DFT results

crystal, space group, method, result
Co1 O6 P2, C2/c, r2SCAN+U, elastic constant C11 88.1 GPa; elastic constant C12 42.3 GPa; elastic constant C13 46.8 GPa; elastic constant C22 145 GPa; elastic constant C23 67.1 GPa; elastic constant C33 107 GPa
La3InS6, Cmc21, r2SCAN+rVV10, elastic constant C44 21.7 GPa; elastic constant C55 19.3 GPa; elastic constant C66 20.2 GPa
Ga1 S2, P-1, r2SCAN+rVV10, elastic constant C45 -1.1 GPa; elastic constant C46 -2.2 GPa; elastic constant C56 0.5 GPa
TlFe2S2, Cmcm, DFT (r2SCAN), elastic constant C11 95.1 GPa; elastic constant C12 30.6 GPa; elastic constant C13 25.4 GPa; elastic constant C22 60.1 GPa; elastic constant C23 31.6 GPa; elastic constant C33 102 GPa